Simulation summary

With r2SCAN+rVV10, we obtain for Cs2PdAs2 (space group Cmcm, No. 63) (300 K) a phonon frequency below which 50% of the heat is carried for a grain size of 100 nm of 31 1/cm and a phonon frequency below which 90% of the heat is carried for a grain size of 100 nm of 69 1/cm.

Calculations on Ba3Sc2O5S (space group P4/mmm, No. 123) (300 K) with r²SCAN yield a phonon frequency below which 50% of the heat is carried for a grain size of 100 nm of 111 1/cm and a phonon frequency below which 90% of the heat is carried for a grain size of 100 nm of 349 1/cm.